First-principles data

PBEsol predicts that YMo₂W₂Cu₃O₁₂ in C2/m (remark: doubtful) has a formation energy from the elements of -1.73 eV per atom.

PET-MAD-S 1.6 (machine-learned potential) gives TaNb2Mo5 in I4/mmm a formation energy from the elements of -0.11 eV per atom.

PBEsol gives the La-Y-Li compound LaY₂Li₃ in P4/mmm an average DOS within approximately ±0.4 eV of the Fermi level of 1.295 states/eV per atom.

PBEsol gives the (100) surface of KNa4I5 in Immm (6.9 Å film) a calculated band gap of 2.95 eV.